Simulation summary

SiCH₂CHCH₂* → CH₂CHCH₂* + Si* step on the Si-terminated NiSi₂(111) slab by r2SCAN+rVV10//rev-vdW-DF2 (remark: the same calculation in rev-vdW-DF2 missed its lab check) → Ea from the adsorbed reactant 0.94 eV
SiClF₂(a) → SiF₂(a) + Cl(a) on CoSi(100)-Co/Si by rev-vdW-DF2 (remark: this method missed its lab check; the top lies below the separated reactants or products) → Ea from the adsorbed reactant 0.14 eV
BHCl₂* → BCl₂* + H* on Ru(0001) by optB88-vdW//rev-vdW-DF2 (remark: the same calculation in rev-vdW-DF2 missed its lab check) → Ea from the adsorbed reactant 0.18 eV, apparent activation barrier, referenced to the gas-phase reactant -1.81 eV
Cl loss from SiH₂Cl* to give SiH₂* and Cl* on the Si-terminated (101̄1) facet of hexagonal-phase MoSi₂ by optB88-vdW//rev-vdW-DF2 (remark: the same calculation in rev-vdW-DF2 missed its lab check; a pose with a barely broken bond is lower; the path may rise further; only an estimate, as no saddle converged) → Ea from the adsorbed reactant 0.02 eV
Al(N(CH₃)₂)I2* → Al(N(CH₃)₂)I* + I* on the Al-terminated γ-TiAl(110) surface by RPBE//rev-vdW-DF2 → Ea from the adsorbed reactant 0.03 eV, apparent activation barrier, referenced to the gas-phase reactant -1.31 eV
*SiH₂F → *SiH₂ + *F on TaSi₂(101̄2) (Si-terminated) by r2SCAN+rVV10//rev-vdW-DF2 (remark: the same calculation in rev-vdW-DF2 missed its lab check; the surface itself rearranges) → Ea from the adsorbed reactant 0.35 eV
the reaction MoF2* → MoF* + F* on Mo(110) precovered with 10.7 C per nm², 1.12 nm² cell by r2SCAN+rVV10//rev-vdW-DF2 (remark: the same calculation in rev-vdW-DF2 missed its lab check on clean surfaces' barriers; the surface itself rearranges; the layer rearranges into a higher form than its reference, and a lower one may exist; the layer has a lower arrangement that the search missed; may include a further rebuilding of the surface; the saddle is mainly another motion than the bond's breaking) → Ea from the adsorbed reactant 0.52 eV
decomposition of the BO adsorbate to B and O adatoms on iridium (111) by optB88-vdW//rev-vdW-DF2 (remark: the same calculation in rev-vdW-DF2 missed its lab check) → Ea from the adsorbed reactant 2.29 eV
step acac → CH₃C(O)CHC(CH₂)O + H with all species adsorbed on platinum (111), acac: acetylacetonate by optB88-vdW//rev-vdW-DF2 (remark: the same calculation in rev-vdW-DF2 missed its lab check) → Ea from the adsorbed reactant 0.82 eV
reaction Cu(dmap)* → Cu(CH3N(CH3)CH2C(CH3)O)* + H* on Al-terminated θ-CuAl2(001), dmap: 1-dimethylamino-2-propoxide by r2SCAN+rVV10//rev-vdW-DF2 (remark: the same calculation in rev-vdW-DF2 missed its lab check; the barrier may be too low, as DFT didn't follow the whole path) → Ea from the adsorbed reactant 1.90 eV
reaction Ru(acac)3* → Ru(CH3C(O)CC(CH3)O)(acac)2* + H* on Al-terminated RuAl(100), acac: acetylacetonate by rev-vdW-DF2 (remark: this method missed its lab check; a much lower path may exist) → Ea from the adsorbed reactant 1.98 eV, apparent activation barrier, referenced to the gas-phase reactant -1.51 eV
CH₃N(CH₂)CH₂* → CH₃N(CH)CH₂* + H* on Ni(111) by RPBE//rev-vdW-DF2 → Ea from the adsorbed reactant 0.58 eV